| Crystal | Case | Functional | Remark | Result |
|---|---|---|---|---|
| O-covered Mo(110) (0.50 ML, threefold sites, 2×1) | Si atom (in Cl4Si2; bonded to 2 Cl and Si, and to O of the surface; one of 2 alike) of reacted Si2Cl6 (split into Cl4Si2 (on O) and 2 × Cl (on Mo)), areal coverage of 0.89 per square nanometer | PBEsol ΔSCF on r2SCAN+rVV10 geometries | not checked against measurements; other products may be lower | core-level Si 2p3/2 binding-energy shift (relative to Si bonded to 3 Cl and Si in gaseous Si2Cl6, after adding the adsorbate-free surface's work function) -1.47 eV |
| bare NiSi (010) substrate (Pnma axes, b < a, c) | Cl atom (bonded to Si of the surface) of reacted SiH3Cl (split into SiH3 (on Ni and Si) and Cl (on Si)), areal coverage of 0.89 per square nanometer | r2SCAN on r2SCAN+rVV10 geometries | the thin slab distorts; the surface is metastable, as it has a lower form; other products may be lower | Bader charge of Cl (ground state) -0.77 e; Bader charge of Cl (with the core hole, counting its charge) -0.09 e; adsorbate's gain of Bader electrons with the core hole (which overstates the charge transfer) 0.45 |